Ca₆PdAu₅ (C2/m), Ba-on-Ca substitution (next to 6 Au and 2 Pd), 1 out of 18 | PET-MAD-S 1.6 (machine-learned potential) | energy of substitution 0.4 eV
D024 TiPd3 (P63/mmc), As substituting for Ti (site 2 of 2), 1 in 12 | DFT-r2SCAN | energy of substitution 1.9 eV
1T-tantalum disulfide, Cr-on-Ta substitution, 1 out of 9 | MACE-MPA-0 (machine-learned potential) (remark: doubtful: it includes the strain energy of another functional's geometry) | energy of substitution 1.1 eV
Zr2Pd2InSb (I-42d), Cu substituting for Pd, 1 in 8 | DFT-PBEsol | energy of substitution 1.6 eV
GeSi₄ (I4₁/a), P-on-Ge substitution, 1 out of 8 | PET-MAD-S 1.6 (machine-learned potential) | energy of substitution 0.0 eV
Ga₂Al₃N₅ (Imm2), Zn-on-Al substitution (site 2 of 2), 1 out of 15 | BEEF-vdW (remark: doubtful: it includes the strain energy of another functional's geometry) | energy of substitution 4.5 eV
TaW7 (P-4m2), Nb substituting for Ta, 1 in 4 | optB88-vdW (remark: doubtful: it includes the strain energy of another functional's geometry) | energy of substitution 0.1 eV
monoclinic niobium ditelluride, Na-on-Nb substitution (site 2 of 2), 1 out of 9 | SOGGA (remark: doubtful: it includes the strain energy of another functional's geometry) | energy of substitution 1.8 eV
Ti2AlSn (P4/mmm), Mo substituting for Ti, 1 in 16 | DFT-HSE06 (remark: doubtful) | energy of substitution 1.0 eV
Ca₂Pt₄ZnSn₃ (C222), In-on-Sn substitution (4-fold site), 1 out of 9 | DFT-PBEsol | energy of substitution 0.3 eV
Sb2AsS2 (C2/m), Ni substituting for Sb (3-fold site), 1 in 12 | rVV10 | energy of substitution 1.4 eV
Sc₄CSb₂ (I4/mmm), Bi-on-Sb substitution, 1 out of 10 | PET-OMAD-S (machine-learned potential) | energy of substitution 0.5 eV
Sc₅Si₃ (P6₃/mcm), Ca-on-Sc substitution (8-fold site), 1 out of 30 | DFT-r2SCAN | energy of substitution 1.2 eV
Ni₃Sn (P6₃/mmc), Y-on-Sn substitution, 1 out of 6 | DFT-PBEsol | energy of substitution 0.1 eV
AuNi5Te8 (I-4m2), Co substituting for Ni (4-fold site), 1 in 10 | SevenNet-0 (machine-learned potential) | energy of substitution 0.3 eV
Sr₅Al₆ (P6̄m2), Ba-on-Sr substitution (14-fold site), 1 out of 20 | OFR2 (remark: doubtful: it includes the strain energy of another functional's geometry) | energy of substitution 0.1 eV
YAl₆ (P4/nbm), Zr-on-Y substitution, 1 out of 4 | MACE-MPA-0 (machine-learned potential) | energy of substitution 0.7 eV
Al2O3 (Pbcn), Au substituting for Al, 1 in 16 | r2SCAN+rVV10 | energy of substitution 10.4 eV
ZrMo₂ Laves phase, Nb-on-Zr substitution, 1 out of 8 | rVV10 (remark: doubtful: it includes the strain energy of another functional's geometry) | energy of substitution 0.6 eV
Ca₃Ru₄Ge₄ (I4̄3m), Ga-on-Ge substitution, 1 out of 12 | PET-OMat-S (machine-learned potential) | energy of substitution 0.6 eV
RbNaZnS2 (C2/c), Cu substituting for Zn, 1 in 6 | DFT-HSE06 | energy of substitution 1.8 eV
NbS (P-3m1), Hf substituting for Nb, 1 in 18 | DFT-PBEsol | energy of substitution -0.9 eV
TiMoMn4 (F-43m), Sc substituting for Ti, 1 in 4 | DFT (LDA) (remark: doubtful: it includes the strain energy of another functional's geometry) | energy of substitution 0.6 eV
γ-Nb₄N₃ (I4/mmm), F-on-N substitution (site 1 of 2), 1 out of 15 | SevenNet-0 (machine-learned potential) | energy of substitution 0.2 eV